First-principles data

Compound  Case  Functional  Remark  Harmonic wavenumber (intensity-weighted mean) [cm-1]
hydroxylated α-cristobalite SiO2(101) (single silanols, 4.9 OH/nm²)  band of the Si-O stretch of OH bonded to Si (mixed with the bend of OH bonded to Si; motion of the slab's own bonds; the lower in wavenumber of 2 such; 2 modes per cell) at the reacting site after the step O-H* + HfCp2Me2 → O-Hf(C5H5)2Me* + CH4, 1.6 nm² cell  PBEsol  such values missed their lab check in r2SCAN+rVV10; the product may have lower forms  885